Within r2SCAN, Y7Ni16 [I-42m] is found to have a net magnetic moment of 0.03 μB per atom.
Within r2SCAN+rVV10, InAlS₃ [#36] is found to have a quadrupole coupling size (Al) of 3.04 MHz and a highest NQR line (Al) of 0.902 MHz.
SrAgF4 [I41/a] was studied in HSE06, where its sizes of the largest moments within atomic spheres (Ag) equals 0.61 μB.
Within r2SCAN, the Mössbauer signal from 57Fe nuclei in ScFe₄P₁₂ [#204] is found to have an isomer shift against α-iron (Fe) of -0.03 mm/s, a quadrupole splitting (Fe) of 0.85 mm/s, a field gradient Vzz (Fe) of 5.13 ×10²¹ V/m² and a field gradient's asymmetry (Fe) of 0.00.
LuCmV₂O₈ [#119] was studied in r2SCAN shifted to the HSE06 gap, where its refractive index at 589 nm (across c) equals 2.06 and its refractive index at 589 nm (along c) equals 2.22.
Within r2SCAN, the Mössbauer signal from 121Sb nuclei in Zr₃TiC₂Sb₂ [#156] is found to have a mean isomer shift against InSb of 0.19 mm/s.
Ba₂Ir₂Zn [#71] was studied in r2SCAN, where its log moment slope with log volume equals 1.00 and its hydrostatic bulk modulus equals 63.1 GPa.
PaOsPO [#129] was studied in r2SCAN, where its electrons per atom (filled shells, P 3p) equals 3.3, its band centre from the valence band top (filled shells, P 3p) equals -5.33 eV, its electrons per atom (filled shells, O 2p) equals 4.6 and its band centre from the valence band top (filled shells, O 2p) equals -6.10 eV.
Within r2SCAN, HfCr6Ge6 [Amm2] is found to have a bulk modulus of 90 GPa.
CaCuZnGa₂ [#119] was studied in r2SCAN, where its electrons per atom (filled shells, Ga 4p) equals 3.0 and its band centre from the Fermi level (filled shells, Ga 4p) equals -2.57 eV.
AgCuSe (copper silver selenide) [#12] was studied in r2SCAN, where its interband ε2 (0.5 eV) equals 0.87, its interband ε2 (0.75 eV) equals 1.1, its interband ε2 (1 eV) equals 6.2, its interband ε2 (1.25 eV) equals 7.7, its interband ε2 (1.5 eV) equals 8.1 and its interband ε2 (2 eV) equals 5.1.
InGeF3 [P21] was studied in r2SCAN+rVV10, where its hole mass (along [101]) equals 0.75 m_e, its hole mass (along b) equals 2.4 m_e and its hole mass (at 2° from [10−1]) equals 6.4 m_e.
Within r2SCAN, ScMn₆Sn₄Ge₂ [#38] is found to have an electrons per atom (filled shells, Sn 5p) of 3.1, a band centre from the Fermi level (filled shells, Sn 5p) of -3.32 eV, an electrons per atom (filled shells, Ge 4s) of 1.6, a band centre from the Fermi level (filled shells, Ge 4s) of -8.87 eV, an electrons per atom (filled shells, Ge 4p) of 3.0 and a band centre from the Fermi level (filled shells, Ge 4p) of -3.51 eV.
Cs₃Rb₂Br₅ [#12] was studied in r2SCAN+rVV10, where its distance to the next valence band equals 0.00 eV.
BiSc₂TaO₈ [#65] was studied in r2SCAN, where its shear modulus equals 89.3 GPa, its Young's modulus equals 231 GPa, its Poisson ratio equals 0.29, its density equals 6.80 g/cm³, its hydrostatic bulk modulus equals 182 GPa and its universal anisotropy index equals 1.7.
Within HSE06, SrZnTi₂O₆ [#15] is found to have a calculated band gap of 5.02 eV.